1. Cu7In [Fm-3m]: PET-MAD-S 1.6 (machine-learned potential) (remark: without LO-TO splitting) highest optical phonon frequency at Γ 260 cm^-1
2. Ta2PdSb3 [P-4m2]: PET-OMAD-S (machine-learned potential) C$_{44}$ 67.80 GPa, ν$_{H}$ 0.316, v$_{L}$ (polycrystal) 4.432 km/s, polycrystalline transverse sound velocity 2.297 km/s, Debye characteristic temperature from elastic data 282.9 K